First-principles data

At the r2SCAN meta-GGA level, In on Ge's site next to S on Ge's site in diamond-cubic Ge (space group Fd-3m) (in its lowest form at each charge) (remark: one charge would lose its carrier to a band) shows a (0/1−) acceptor level above the valence band of 0.61 eV, a pressure coefficient of ε(0/-1) − E_V of -9 meV/GPa and a linear pressure coefficient of E_CBM − ε(0/-1) of 56 meV/GPa.
According to optB88-vdW//rev-vdW-DF2, SiH2Cl2 adsorbed on Si-terminated MnP-type RhSi(011) (axes b < a < c) precovered with 4.4 PF3 per nm² (1.58 nm² cell) (remark: the same calculation in rev-vdW-DF2 missed its lab check on clean surfaces) has an energy of adsorption (negative = exothermic) of -0.46 eV.
At the LAK ΔSCF on r²SCAN geometries level, a Ga atom (neighbours O at 1.79, 1.84, 1.84 and 1.89 Å; nearest metal Ga at 3.00 Å; 3.64 Å from the defect) at an O vacancy (charge +2; the missing O was bonded to 1 Ga and 3 Zn; nearest metals Zn at 1.7 Å, Ga at 2.3 Å, Ga at 2.6 Å, Zn at 2.8 Å and Zn at 2.8 Å) in amorphous In-Ga-Zn oxide (In:Ga:Zn = 1:3:6) (remark: not checked against measurements; a learned potential made the glass; includes a lasting rearrangement of the glass; without the cell's charged background, about 0.2 eV higher per unit of positive charge) shows an E_B(Ga 2p) − ⟨E_B(Ga 2p, defect-free film)⟩ of -0.20 eV.
At the DD-r²SCAN level, the point defect Zr_Mg in rocksalt magnesium oxide (net spin 1 μB at charge +1 and 2 μB at charge 0) shows a generalised configuration coordinate offset ΔQ between the +1 and 0 charge states of 1.12 amu^½ Å and a largest atom displacement on changing charge state, +1/0 of 0.11 Å.
According to r²SCAN+rVV10, polar orthorhombic (Pca21) ZrO2 with Sr on 3.12% of the cation sites and W on 3.12% of the cation sites (stress-free, one quasi-random Zr30SrWO64 cell, uniform polarization reversal through the tetragonal structure) (remark: not checked against measurements) has a ferroelectric switching energy barrier of 33.0 meV per formula unit, an end-point energy difference of the switching path (final minus initial) at fixed dopant arrangement of -6.8 meV per formula unit and a P_s = ΔP/2 along the c axis of 52.4 μC cm⁻².
At the LAK on r²SCAN geometries level, an O atom (bonded to 3 Ga; 2.96 Å from the defect) at an O vacancy holding one H (charge -1; as H on metal; the missing O was bonded to 1 In and 2 Ga; nearest metals Ga at 1.6 Å, In at 1.7 Å, Ga at 2.2 Å, Ga at 3.3 Å and In at 3.4 Å) in amorphous InGaO_x (In/Ga = 1/5) (remark: such values missed their lab check; a learned potential made the glass; metals trap two of the electrons, and in HSE06 such forms are almost never as stable as charge +1; includes a lasting rearrangement of the glass) shows a C_Q(¹⁷O) of 5.06 MHz.
At the HSE06 on r²SCAN geometries level, an O atom (bonded to 2 In and 1 Ga; 3.18 Å from the defect) at an O vacancy (charge 0; the missing O was bonded to 2 In, 1 Ga and 1 Zn; nearest metals In at 1.4 Å, Ga at 1.7 Å, In at 2.5 Å, Zn at 2.6 Å and In at 3.5 Å) in amorphous multicomponent oxide with In, Ga and Zn cations in a mole ratio of 10:1:1 (remark: such values missed their lab check; a learned potential made the glass) shows a C_Q(¹⁷O) of 5.38 MHz.
According to r²SCAN+rVV10, wurtzite GaN alloyed with Be and Zr at 4.17% and 4.17% of the cation sites, respectively (stress-free, one quasi-random Ga44Be2Zr2N48 cell, single domain) has a clamped-ion term e33^(0) of -0.90 C/m², an ionic contribution to the piezoelectric coefficient e33 of 1.76 C/m² and a clamped-ion elastic stiffness constant c33 of 452 GPa.
According to r²SCAN on HSE06 geometries, Mg on Si's site next to interstitial C in 4H-SiC (space group P63mc) (4H polytype, charge -1, spin 1/2, on the quasi-cubic site of Si, about Cs symmetry, nucleus: Si with 4 C at 1.82 to 1.91 Å, 3.28 Å from the atom with the most spin, mean of 2 alike) has a spin-up minus spin-down electron count in the atom's Voronoi cell of 0.005 electrons.
At the ωB97M-V//r²SCAN+rVV10 level, SiH2I2 adsorbed on α-cristobalite SiO2(101) with 4.9 F per nm² (coverage 0.61 per nm², intact) (remark: not checked against measurements) shows an adsorption energy, defined as E(adsorbate/surface) − E(surface) − E(free adsorbate) of -0.50 eV.
According to r²SCAN+rVV10, the ligand transfer F* + HI → I* + HF, which hands I to a top Al atom (originally bonded to 5 F) on α-AlF3(11-20) (1.39 nm² cell) (remark: not checked against measurements) has a most strongly bound state energy found, relative to the isolated reactants of -1.01 eV and a ΔE (most strongly bound state found → separated products) of 1.37 eV.
At the r2SCAN meta-GGA level, a Zn atom (bonded to 4 O; to 5 O without the defect; 2.94 Å from the defect) at an O vacancy (charge +2; the missing O was bonded to 2 In and 2 Zn; nearest metals In at 2.4 Å, Zn at 2.5 Å, Zn at 2.7 Å, In at 2.8 Å and Zn at 2.9 Å) in amorphous InZnO_x (In/Zn = 1/2) (remark: not checked against measurements; a learned potential made the glass; includes a lasting rearrangement of the glass; without the cell's charged background, about 0.2 eV higher per unit of positive charge; with the core hole its sign may differ) shows an initial-state ΔBE(Zn 1s) vs. the Zn mean in the defect-free film of -0.31 eV and a Zn 1s binding energy shift without final-state effects, relative to the same atom in the absence of the defect of 0.00 eV.